First-principles data

| Formula | Symmetry | Theory | Result |
|---|---|---|---|
| K$_{2}$CaCu$_{2}$Cl$_{6}$ | C2/m, #12 | DFT-HSE06 | calculated least direct gap 4.23 eV; calculated band gap with spin-orbit coupling 4.14 eV |
| cubic SrTcO$_{3}$ | - | DFT-r2SCAN | calculated least direct gap 1.62 eV |